| crystal | space group | system | method | remark | mean density of states in a window of roughly ±0.4 eV centred on EF [states/eV per atom] |
|---|---|---|---|---|---|
| Pd6SnPb | R-3m | 2 + 2 superlattice | LDA | doubtful: the k-mesh, or the interpolation on it, may be too coarse | 0.458 |
| LaVN₂ | P4/mmm, tetragonal | - | r²SCAN | - | 0.364 |
| Ta2Al3 | C2/m | - | LAK | - | 0.366 |
| Ti6AlSn | P-3m1 | 2 + 2 superlattice | HISS+SOC | - | 0.579 |
| TiNb | P-6m2, hexagonal | 1/1 superlattice | r²SCAN | - | 1.289 |
| CsRbCd₂Sb₂ | P4mm, tetragonal | - | LDA+SOC | - | 0.147 |
| Ti6ZnSn | P4/mmm | 2 + 2 superlattice | r²SCAN | - | 1.222 |
| Mn₃Fe₃Co₂ | Pmm2, orthorhombic | 1/1 superlattice | HSE06 | doubtful: the average over energy may be far from the value at the Fermi level itself, and can even change the other way | 0.599 |